Computed values

compound	space group	theory	heat of formation [eV atom⁻¹]
TaNbC	P31m	HSE06	-0.69
Cu3PSe4	No. 215	HSE06	-0.23